First-principles data

| Formula | Space group | measured | Functional | Remark | Result |
|---|---|---|---|---|---|
| C5Hf4Zr | I4/m, tetragonal | - | r2SCAN | - | mean atoms-in-molecules (AIM) charge on Hf 2.06 e; mean atoms-in-molecules (AIM) charge on Zr 2.01 e; mean atoms-in-molecules (AIM) charge on C -2.05 e |
| O4RhZn2 | P4_122, tetragonal | - | r2SCAN | - | K/G 3.01; speed of sound (longitudinal) 6.28 km s⁻¹; shear sound velocity 3.01 km s⁻¹; average elastic wave velocity vm 3.39 km s⁻¹; characteristic Debye temperature Θ 455 K; minimum lattice thermal conductivity 1.4 W m-1 K-1 |
| AlPd2Sc3 | P4/mmm, tetragonal | - | r2SCAN | - | magnitude of the Al quadrupole coupling constant 2.60 MHz; highest Al NQR frequency 0.780 MHz |
| Al12Ba2Cu7 | P-6, hexagonal | - | r2SCAN | - | nearest-neighbour Cu–Al distance 2.45 angstrom; nearest-neighbour Ba–Cu distance 3.26 angstrom; nearest-neighbour Ba–Al distance 3.32 angstrom |
| SZr2 | Pnnm, orthorhombic | - | r2SCAN | - | mean atoms-in-molecules (AIM) charge on Zr 0.82 e; mean atoms-in-molecules (AIM) charge on S -1.64 e |
| CuNa2O10Si4 | P-1, triclinic | - | HSE06 | - | calculated energy band gap 4.62 eV |
| Ag2CaZn9 | R-3m, rhombohedral | - | r2SCAN | - | wavelength at the reflectance minimum 530 nm; reflectance at the dip 63 % |
| CeCu2K2S4 | C2/m, monoclinic | - | r2SCAN | - | mh* (∥ b) 0.54 m_0; hole eff. mass (a direction) 20 m_0 |
| Mn5P2Si | Immm, orthorhombic | - | r2SCAN | - | volume dependence of the magnetic moment, ∂ln m/∂ln V 1.43; bulk modulus −V(∂P/∂V) 66.2 GPa |
| Rb3CmF8 | I4/mmm | - | r2SCAN | - | size of the spin moment μS per curium atom with spin-orbit interaction included 4.75 μ_B; total ms (with SOC) 4.82 μB per formula unit |
| Al2FeLaMg | P4/mmm, tetragonal | - | r2SCAN | metallic, and in good metals electrons carry most of the heat | K/G 1.32; speed of sound (longitudinal) 5.41 km s⁻¹; shear sound velocity 3.32 km s⁻¹; average elastic wave velocity vm 3.67 km s⁻¹; characteristic Debye temperature Θ 396 K; minimum lattice thermal conductivity 0.88 W m-1 K-1 |
| TlCuPu2Se4 | Cmcm | - | r²SCAN+rVV10 | - | me* 7.90 m_0 |
| CmIrO4 | P2_1/c, monoclinic | - | r2SCAN | - | calculated band gap of the insulating spin channel 2.19 eV |
| NpB2 | P6/mmm | saturation moment per atom = 0.1 μB (AlB2 type, approximate, magnetization) | r2SCAN | - | net magnetic moment μ 0.96 Bohr magnetons per atom |
| Ir2La8Pt3 | C2/m, monoclinic | - | r2SCAN | - | G-modulus 15.9 GPa; elastic modulus 41.4 GPa; Poisson's ratio (μ) 0.30; density 8.13 g/cm3; bulk modulus −V(∂P/∂V) 32.0 GPa; universal anisotropy index A^U 0.42 |
| Cl6InMgRb | P312, trigonal | - | r²SCAN+rVV10 | - | E(VB) − E(VB−1) 0.00 eV |